Simulation summary

- the gas-phase dissociation CH3CHFCH3 → CH3CHF + CH3, parent molecule: 2-fluoropropane: ωB97M-V//ωB97X-D3(BJ) (remark: not checked against measurements) bond dissociation energy D_0 3.90 eV
- α-quartz SiO₂ in No. 154, pair made of phosphorus substituting for silicon and gallium substituting for silicon (PSi–GaSi), charge -1, spin 1/2, about C1 symmetry, nucleus: O with 2 Si at 1.62 Å, 4.13 Å from the atom with the most spin: HSE06 hybrid DFT (remark: this charge is never the stable one) p-projected spin magnetization within the atom's PAW sphere 0.007 electrons
- interstitial O in amorphous In2O3, at a site where it rests at charge 0 as a peroxide ion, with O bonded to In at 2.23 Å, In at 2.31 Å, In at 2.49 Å, and O bonded to In at 2.16 Å, In at 2.43 Å: HSE06 hybrid DFT (remark: a learned potential made the glass; not checked against measurements, and a related check on crystals missed; a single hole may be bound too weakly; one site in one model) transition level ε(0/−1) measured down from the CBM 0.10 eV, transition level ε(−1/−2) measured down from the CBM 0.76 eV, transition level ε(0/−1) measured from the VBM 1.82 eV, transition level ε(−1/−2) measured from the VBM 1.17 eV
- an N vacancy near the interface of SiO2 on GaN(1-100), 0.5 Å into the GaN from interface 1, total charge +1, reaction: the N vacancy + H2 → 2 H on its cations: HISS (remark: one path at one site in one model; may include a change elsewhere in the stack; the reactants have a lower arrangement; the start differs between HSE06 and r2SCAN; not checked against measurements) forward reaction barrier 0.39 eV, reaction energy, ΔE -1.34 eV
- InGaZnO₄ in No. 10, zinc vacancy (VZn), with its cations ordered, net spin 0 μB at charge 0 and 1 μB at charge -1, in a metastable form at charge 0: r2SCAN meta-GGA (remark: one charge is never the lowest (negative U); may be a broken-symmetry spin state; such barriers missed their lab check, and real ones can be far lower) classical activation energy for electron capture at charge 0, from the CC diagram 1.16 eV, Marcus barrier for electron capture in charge state 0 1.57 eV, classical activation energy for hole capture at charge -1, from the CC diagram 0.04 eV, non-radiative hole-capture barrier by Marcus theory, starting from charge state -1 0.05 eV
- gas-phase DI channel e⁻ + RuF₅ → 2e⁻ + RuF₄⁺ + F: CCSD(T)//ωB97X-D3(BJ) (remark: not checked against measurements; some of this molecule's thresholds have a large triples correction; a ground state's spin is unsure) minimum energy thermochemically required for the reaction at 0 K 14.24 eV
- clean W(110), MoCl5 adsorbed on a full inhibitor layer of acetic acid (bound by AcOH → C2H3O2* + ½ H2; 7.4 per nm²), less one molecule per cell,, 1.48 nm² cell, gas at 10 Pa: transition-state theory on r2SCAN+rVV10 (remark: not checked against measurements; each molecule is taken to wait as the bound ion; the adsorbed precursor is ionized, so this holds only at about one per cell; with estimated vibrations) common logarithm of the fraction of sites occupied by the intact molecule at equilibrium at 400 °C, disregarding reactions 0.0
- C11b WSi₂ with B substituted on Si sites at the (112)[11̄0] symmetric tilt grain boundary, most stable site, one solute atom per 0.82 nm²: r2SCAN meta-GGA closest B-Si separation at the solute atom 2.08 Å, closest B-W separation at the solute atom 2.23 Å, Voronoi volume of the B solute 13.1 Å3
- free pair of neutral sulfur and technetium atoms, lowest electronic state found, relative to the separate atoms: scalar-relativistic Hartree-Fock (remark: not checked against measurements) interaction potential at an internuclear distance of 1.2 Å 45.48 eV, interaction potential at an internuclear distance of 1.3 Å 28.93 eV, interaction potential at an internuclear distance of 1.4 Å 18.14 eV, interaction potential at an internuclear distance of 1.5 Å 11.01 eV, interaction potential at an internuclear distance of 1.6 Å 6.226 eV, interaction potential at an internuclear distance of 1.8 Å 0.906 eV
- amorphous In-Ga-Zn-O (In:Ga:Zn = 3:2:1), O atom (bonded to 2 In, 1 Ga and 1 Zn; 2.83 Å from the defect) at an O vacancy holding two H (charge +2; as one H on metal and a hydroxyl; the missing O was bonded to 2 In and 1 Zn; nearest metals In at 1.9 Å, Zn at 2.3 Å, In at 2.6 Å, Ga at 2.9 Å and Ga at 3.3 Å): HSE06 on r2SCAN geometries (remark: such values missed their lab check; a learned potential made the glass) ¹⁷O quadrupolar coupling constant C_Q 2.31 MHz
- initially bare Ru(0001), after adsorbing 11.9 N per nm², reaction NH3(g) → N(surface) + 3/2 H2(g), 0.76 nm² cell: RPBE//r2SCAN+rVV10 (remark: r2SCAN+rVV10 missed its lab check; a rebuilt layer, which a real surface needn't reach) mean reaction energy between zero coverage and this coverage 1.00 eV
- LaF₃(0001) facet, top La atom (originally bonded to 9 F) carrying 2 CO, 1.33 nm² cell: r2SCAN+rVV10 (remark: a state may be metastable) Bader charge of the La atom 2.34 e, total net charge on the ligands (Bader) -0.06 e, displacement of the La atom away from the surface 0.31 Å, smallest bond length linking the lanthanum atom to the surface 2.36 Å, number of remaining La–surface bonds 7